DFT results

crystal; symmetry; functional; remark; energy of mixing from NbMnNiAl and NbMnNiGa in the F-43m structure [meV/atom]
ordered NbMnNiAl0.5Ga0.5; P-4m2; r2SCAN-L; doubtful: it includes the strain energy of another functional's geometry; -0.258